Simulation summary

InGaZnO₄ in a low-density amorphous state at 4.75 g/cm³, In atom (bonded to 5 O at 2.04 to 2.23 Å), undefected host, quenched structure no. 6 / r2SCAN with semicore states (remark: such values missed their lab check, which had only other elements; a learned potential made the glass) / quadrupole coupling C_Q of ¹¹⁵In: -157 MHz
alpha-quartz SiO₂ (P3₂21), Feᵢ, total spin moment of 3 μB in the +1 charge state and 4 μB in the 0 charge state, with a metastable structure in the 0 charge state / DD-r2SCAN + one-dimensional multiphonon theory with HSE06 coupling (remark: from an extrapolated curve; other routes probably dominate; near or past the s-wave limit, so it only shows fast capture; such values missed their lab check badly, and real capture can be far faster) / direct multiphonon capture cross-section at 300 K (electron capture at charge +1): 4.6e-12 cm²